Computed values

PBEsol+D3(BJ) gives Mg2ZnO3 (P-3m1) (-1.5% uniaxial strain along [0001]) (remark: without LO-TO splitting) a top zone-centre optical mode of 632 1/cm.
GGA-PBEsol gives Ni6In2BiSb (Pmm2) an average volume per atom of 15.6 Å³ per atom.